When C3NZr4 in Pm-3m is calculated with rSCAN (remark: doubtful: it includes the strain energy of another functional's geometry), the alloy formation enthalpy from the Fm-3m parent compounds ZrN and ZrC is -49.37 meV per atom.